- ordered W0.5Mo0.5Si2(110) surface in P4/mmm, no. 123, 4.5 Å film: optB88-vdW (remark: doubtful: it includes the strain energy of another functional's geometry) surface energy per unit area 2.23 J m-2
- FeB-type hafnium monosilicide(100) surface, 10.3 Å film: PBEsol vacuum work function 2.85 eV
- niobium diselenide, neutral Nb monovacancy in a sheet, 36-atom cell: LDA z_max − z_min of the atomic positions 3.428 Å, average outward breathing displacement of the defect's nearest neighbours 0.007 Å, largest displacement of a host atom 0.107 Å
- AuCu3Sn4 in P2/m, no. 10: PBE electronic DOS in a window of about ±0.4 eV centered on the Fermi energy 0.365 states/eV per atom
- ordered Ga0.8Al0.2Sb(100) surface in Imm2, no. 44, 6.5 Å film: HSE06 ionization potential (IP) 5.07 eV
- MgCdZnO3 in Cmc21: PBE+D3(BJ) average volume per atom 13.4 Å³ per atom
- strontium digermanide, (11-20)-cut slab, about 8 Å thick, with Na for the outermost Sr: PBE electronic DOS in a window of about ±0.2 eV centered on the Fermi energy 0.215 states/eV per atom
- AgCuAl in C2/m, no. 12: PET-OMat-S (machine-learned potential) incompressibility 103 GPa
- TiMoS2Se2 in P3m1, no. 156, neutral Mo monovacancy (next to 3 S and 3 Se), 36-atom cell, from the pure elements: PBE+D3(BJ) defect formation energy 5.69 eV
- LiPt3CdZn3 in P-4m2, no. 115, neutral Zn monovacancy (next to 4 Cd, 4 Pt and 4 Zn), 32-atom cell, from the pure elements: SevenNet-l3i5 (machine-learned potential) defect formation energy 0.48 eV
- ordered Sc0.8In0.2N in I4/mmm, no. 139: WC calculated minimum direct band gap 0.159 eV
- Si4GeC3 in P1, no. 1: PBEsol electronic DOS in a window of about ±0.4 eV centered on the Fermi energy 0.139 states/eV per atom
- TiWMo2Al12 in P-1, no. 2: revTPSS (remark: doubtful: it includes the strain energy of another functional's geometry) TiMoAl6–WMoAl6 mixing energy (C2/m endmembers as reference) -14.51 meV/atom
- TiSnSSe3, substitutional As on the S site in a sheet, 1 in 6: r²SCAN (remark: doubtful) vacuum work function 5.45 eV
- AlGaAs2 in Cm, Hg substituting for Ga (site 3 of 3), 1 in 9: PBEsol a-axis length 14.98 Å, b-axis length 4.016 Å, c-axis length 9.617 Å, avg. dopant–NN distance (4 neighbors) 2.593 Å, relative change in mean atomic volume 0.959 %
- MoSn2(0001) surface in P6222, no. 180, 4.9 Å film: PBE vacuum work function 4.47 eV
- TiRuO4(010) surface in Cmmm, no. 65, 10.0 Å film: LDA calculated electronic band gap 0.00 eV
- GeC3 in Imm2, (100) surface, 4.2 Å film: PBE electronic DOS in a window of about ±0.2 eV centered on the Fermi energy 0.208 states/eV per atom
- niobium arsenide(100) surface in I41md, no. 109, 8.6 Å film: PBE (remark: doubtful: it includes the strain energy of another functional's geometry) surface energy per unit area 2.24 J m-2
- MoCrAl in I4mm, no. 107, neutral Cr monovacancy, 27-atom cell: r²SCAN (remark: doubtful) electronic DOS in a window of about ±0.4 eV centered on the Fermi energy 0.670 states/eV per atom
- NaLi3S6 in Cm: rSCAN calculated electronic band gap 1.21 eV
- ScGaAl2O6 in R3, no. 146: LDA G_VRH 110.8 GPa, E_Hill 286.5 GPa, C11 409.0 GPa, C12 180.8 GPa, C13 133.3 GPa, C33 364.8 GPa
- Mn2Fe3, (001)-cut slab, about 13 Å thick ({310} on the underlying cubic axes): PBEsol a-axis length 2.774 Å, b-axis length 8.737 Å, mean nearest-neighbour (NN) spacing 2.387 Å, z_max − z_min of the atomic positions 12.42 Å
- Co2PBr(11-20) surface in P-6m2, no. 187, 9.6 Å film: PBEsol electronic DOS in a window of about ±0.2 eV centered on the Fermi energy 0.793 states/eV per atom